Calculated properties

When the reaction Si-C + H2O → Si-OH + H-C of one molecule with one Si-C bond in CH2-bridged OSG (SiCOH) with CH2 at 25% of the bridging sites (modeled as Si32C16O48H32) (at one 1.86 Å bond picked for a low transition state, with the attacked Si bonded to 3 O and 1 C, and the leaving C to 2 H and 2 Si at angles of 110°, 110° and 112° to the bond) is calculated with r²SCAN+rVV10 (remark: not checked against measurements; the glass is a bond-switching model), the E(pre-reaction complex) − E(empty glass) − E(free molecule) is -0.52 eV.
We ran LAK on r²SCAN geometries on a Ga atom (bonded to 4 O; 3.15 Å from the defect) at an O vacancy holding one H (charge -1; as H on metal; the missing O was bonded to 1 In and 2 Zn; nearest metals Zn at 1.8 Å, In at 2.1 Å, Zn at 2.8 Å, Zn at 2.8 Å and Zn at 3.0 Å) in amorphous phase of In-Ga-Zn-O with 1:3:6 cation stoichiometry (remark: such values missed their lab check; a learned potential made the glass; it may ionize in a larger cell; metals trap two of the electrons, and in HSE06 such forms are almost never as stable as charge +1) and found that its C_Q(⁷¹Ga) is -8.6 MHz.
We ran B2GP-PLYP-D3(BJ)//ωB97X-D3(BJ) on the gas-phase dissociative ionization e⁻ + SbH2(SMe) → SbH2⁺ + SMe + 2 e⁻ (remark: not checked against measurements) and found that its thermodynamic energy threshold E_thr at 0 K is 10.95 eV.
We ran HSE06 + Boltzmann transport with a constant relaxation time on GaNiHf [P-62m] (r2SCAN structure) (remark: the same calculation in r2SCAN missed its lab check on Hall coefficients for a constant mean free path; may not be converged; so anisotropic that a polycrystal's value can lie far from the mean; numerically unsure, as it hardly conducts in one direction) and found that its ordinary Hall coefficient R0 at 295 K in a weak field parallel to a (negative for electron-like carriers) is 0.656 ×10⁻¹⁰ m³/C, its low-field ordinary RH (295 K, H ∥ c) is 0.221 ×10⁻¹⁰ m³/C and its ordinary Hall effect (OHE) coefficient averaged over orientations at 295 K (weak field, negative for electrons) is 0.511 ×10⁻¹⁰ m³/C.
When wurtzite AlN with Nd on 33.3% of the cation sites (stress-free, one quasi-random Al32Nd16N48 cell) is calculated with LDA (remark: the same calculation in HSE06 missed its lab check; 4f levels left out), the calculated VBM–CBM gap (counting any defect levels) is 2.18 eV.
When O vacancy (V_O) in an MIM stack of amorphous ZrO2 with Pt(111) electrodes (7.7 Å from the electrode's outer plane at interface 1, in the amorphous ZrO2, at a site bonded to 4 Zr, 9.9×10¹³ per cm²) is calculated with LAK (remark: one site in one model; the defect moves or rebonds away from this site; includes another atom's leaving its site; includes a wider rearrangement of the stack; a lone defect's would differ; run without spin; not checked against measurements), the E^f at EF of the metal electrode, vs. O2 molecules is 2.26 eV, the ΔE_scav for O from this site to an interstitial position in the bulk-like part of the electrode (< 0 favourable) is 3.16 eV and the ΔE_seg of O from this site to the nearer interface (negative = favourable) is 0.93 eV.
When a Zn atom (bonded to 4 O; 3.88 Å from the defect) at an O vacancy holding one H (charge -1; as H on metal; the missing O was bonded to 1 In, 1 Ga and 1 Zn; nearest metals Zn at 1.6 Å, In at 2.0 Å, Ga at 2.5 Å, Zn at 3.1 Å and Zn at 3.5 Å) in amorphous InGaZnO4 generated with a cooling rate of 270 K/ps is calculated with r2SCAN (remark: such values missed their lab check; a learned potential made the glass; it may ionize in a larger cell; metals trap two of the electrons, and in HSE06 such forms are almost never as stable as charge +1; includes a lasting rearrangement of the glass; the sign means little, as η is near 1), the electric quadrupole interaction constant C_Q(⁶⁷Zn) is 29.5 MHz and the EFG asymmetry parameter η is 0.94.
We ran r²SCAN+rVV10 on individual Zn atom on free-standing graphene with a pore-6 defect (six atoms of one ring removed), its 6 edge atoms each decorated with a single F (where it lands, in a periodic sheet of 72 atoms) and found that its work function of the atom-bearing side is 4.41 eV.